First-principles data

Crystal; System; Theory; Result
HfSeTe; sheet; DFT-PBE; electron affinity (EA) 4.86 eV
cubic BaMoO₃; at 20 GPa; DFT-PBE; calculated band gap 0.00 eV